An O atom (neighbours Zn at 1.95 Å (which has 3 O), Zn at 1.95 Å (4 O), In at 2.08 Å (5 O); 3.38 Å from the defect) at an O vacancy (charge 0; the missing O was bonded to 1 In, 1 Ga and 2 Zn; nearest metals In at 1.9 Å, Zn at 2.0 Å, Zn at 2.2 Å, Ga at 2.3 Å and Zn at 3.6 Å) in amorphous InGaZnO4 of low density (5.53 g/cm³) was studied in r²SCAN (remark: such values missed their lab check; a learned potential made the glass), where its ¹⁷O quadrupole coupling constant (C_Q) equals 4.06 MHz and its η_Q equals 0.54.